We ran r2SCAN+rVV10 on one Cs atom on free-standing monolayer h-BN with a six-atom hole (one ring) (at the transition state for passing through) and found that its deformation energy of the sheet is 0.67 eV.